Calculated properties

Within LC-ωPBE-D3(BJ)/SMD//B3LYP-D4 with no outer waters, the aqueous conversion of [Bi(C3H4N2)(H2O)7]³⁺ (dodecahedral, singlet, ligand bound by 1 ring N, protonated at ring N) to [Bi(C3H4N2)(H2O)8]³⁺ (capped square antiprismatic, singlet, ligand bound by 1 ring N, protonated at ring N) (balanced by liquid water; ligand, in any protonation state: pyrazole) (remark: not checked against measurements) is found to have a standard Gibbs energy change at 25 °C of 16.0 kJ/mol.
the aqueous conversion of [Hf(OH)2(H2O)6]²⁺ (dodecahedral, singlet) to [Hf(OH)2(H2O)4]²⁺ (octahedral, singlet) (reaction balanced with liquid water) was studied in PBE0-D3(BJ)/SMD//B3LYP-D4 with no outer waters (remark: not checked against measurements), where its standard Gibbs energy change at 25 °C equals -18.9 kJ/mol.
Within LC-ωPBE-D3(BJ)/SMD//B3LYP-D4 with no outer waters, the aqueous conversion of [RuF2(OH)3(H2O)]⁻ (octahedral, triplet) to [RuF2(OH)3]⁻ (trigonal bipyramidal, singlet) (reaction balanced with liquid water) (remark: not checked against measurements) is found to have a standard Gibbs energy change at 25 °C of 27.4 kJ/mol.
the aqueous conversion of [WO(OH)2(H2O)3]⁺ (distorted octahedral, doublet) to [WO(OH)2(H2O)2]⁺ (square pyramidal, doublet) (balanced by liquid water) was studied in PBE0-D3(BJ)/SMD//B3LYP-D4 with no outer waters (remark: not checked against measurements), where its standard Gibbs energy change at 25 °C equals 6.1 kJ/mol.